First-principles data

When single-layer SnSe on a Nb(110) electrode is calculated with r2SCAN+rVV10 with HSE06 band edges (remark: the sheet didn't stay whole; this method failed a lab check: a barrier's change between two contacts, against spectra), the n-SBH is 0.792 eV and the p-SBH is 0.753 eV. We ran r2SCAN+rVV10 on P4/mmm FePd(001) on Pm-3m TiRu(100) and found that its ideal work of separation is 4.53 J/m^2, its shortest interatomic distance across the interface is 2.37 Å and its Φ(FePd) − Φ(TiRu) is 0.48 eV. When the N-terminated TaN(10−12) (tungsten carbide type)–Tl(0001) interface is calculated with r2SCAN+rVV10, the ideal work of separation is 0.95 J/m^2, the effective work of adhesion min(W_sep, 2γ_metal) is 0.94 J/m^2, the contact angle is 0 degrees and the separation between the metal and substrate slabs is 2.09 Å. We ran r2SCAN+rVV10 with HSE06 band edges on PtTeSe on WSi2N4 and found that its CBO (PtTeSe relative to WSi₂N₄) is -1.510 eV. When F-43m AlAs(110) on I-42d CdSnP2(110) is calculated with HSE06 (remark: not checked against measurements), the VBO (AlAs relative to CdSnP₂) is -0.24 eV and the CBO (AlAs relative to CdSnP₂) is 0.53 eV. When Au on Si is measured, the Schottky barrier for electrons is 0.81 eV (single crystal, (111) face, n-type, chemically prepared surface with residual oxide, after aging, capacitance-voltage) and the Schottky barrier for holes is 0.35 eV (p-type). When the Au/Si(111) interface is calculated with r2SCAN with HSE06 band edges, the n-SBH is 0.80 eV and the p-SBH is 0.32 eV. When I-42d AgAlSe2(101) on Fm-3m CrN(100) is calculated with r2SCAN+rVV10, the ideal work of separation is 1.16 J/m^2, the shortest interatomic distance across the interface is 1.90 Å and the potential step due to the interface dipole is 1.29 eV. When Im-3m V(100) on Cmcm ZrSi2(021) is calculated with r2SCAN+rVV10, the ideal work of separation is 4.02 J/m^2, the shortest interatomic distance across the interface is 2.31 Å and the Φ(V) − Φ(ZrSi₂) is -1.13 eV. We ran r2SCAN+rVV10 on P6/mmm ZrB₂(10-11) on F-43m GaN(110) (remark: this method failed a lab check: work of separation) and found that its ideal work of separation is 2.87 J/m^2. We ran r2SCAN on HfPt3 on AlGaN2(0001) and found that its interfacial energy is 1.79 J/m^2. We ran HSE06 + SOC on Al0.5625Ga0.4375As0.5Sb0.5/In0.125Al0.1875Ga0.6875As0.5625Sb0.4375 on InP(001) and found that its CBO (In₀.₁₂₅Al₀.₁₈₇₅Ga₀.₆₈₇₅As₀.₅₆₂₅Sb₀.₄₃₇₅ relative to Al₀.₅₆₂₅Ga₀.₄₃₇₅As₀.₅Sb₀.₅) is -0.485 eV, its VBO (Al₀.₅₆₂₅Ga₀.₄₃₇₅As₀.₅Sb₀.₅ relative to In₀.₁₂₅Al₀.₁₈₇₅Ga₀.₆₈₇₅As₀.₅₆₂₅Sb₀.₄₃₇₅) is -0.185 eV, its computed band gap E_g of Al₀.₅₆₂₅Ga₀.₄₃₇₅As₀.₅Sb₀.₅ is 1.529 eV and its computed band gap E_g of In₀.₁₂₅Al₀.₁₈₇₅Ga₀.₆₈₇₅As₀.₅₆₂₅Sb₀.₄₃₇₅ is 0.858 eV. When Ce(001) on TiN(001) (rock salt structure) is calculated with r2SCAN+rVV10, the ideal work of separation is 2.12 J/m^2, the effective work of adhesion min(W_sep, 2γ_metal) is 2.12 J/m^2, the contact angle is 63 degrees and the separation between the metal and substrate slabs is 2.51 Å.